{"compound": "diamond cubic Si", "space_group": "Fd-3m", "system": "S on Si's site next to interstitial Ni, charge +1, spin 1/2, about C1 symmetry, nucleus: S with 1 Ni at 2.22 Å and 3 Si at 2.29 to 2.49 Å, part of the defect, 2.22 Å from the atom with the most spin", "method": "PBEsol on HSE06 geometries", "quadrupole coupling eQVzz/h of ³³S [MHz]": 18.0, "net spin on the atom (in its Voronoi cell) [electrons]": 0.059}
{"compound": "wurtzite gallium nitride", "system": "defect pair of an iron dopant on a gallium site and a sulfur dopant on a nitrogen site, charge 0, spin 2, about Cs symmetry, nucleus: S with 3 Ga at 2.23 to 2.24 Å and 1 Fe at 2.29 Å, part of the defect, 2.29 Å from the atom with the most spin", "method": "r²SCAN on HSE06 geometries", "quadrupole coupling eQVzz/h of ³³S [MHz]": 5.48, "net spin on the atom (in its Voronoi cell) [electrons]": 0.066}